Zr3Si3N8 [R-3m] | DFT-PBEsol | mean atomic volume: 10.8 Å³/atom